Calculations on a surface Hf atom (bonded to 6 O, and to N of the adsorbate; 1.8 Å below the adsorbate-free surface's top heavy atom; one of 2 alike) beside the adsorbed product of the step O-Hf(C5H5)(NMe2)2* + O → O-Hf(C5H5)(NMe2)(NMeCH2)* + OH (earlier: HfCp(NMe2)3 binds at O-H and loses NMe2 as HNMe2) on hydroxylated monoclinic HfO2(-111), with 2.3 terminal OH and 2.3 bridging OH per nm² (coverage 0.76 per nm²) with HSE06 ΔSCF on r2SCAN+rVV10 geometries (remark: its lab check passed, but had no case like this; the product may have lower forms; less sure for a transition metal in a compound) yield a XPS chemical shift of Hf 4f7/2 from the substrate component of -0.03 eV.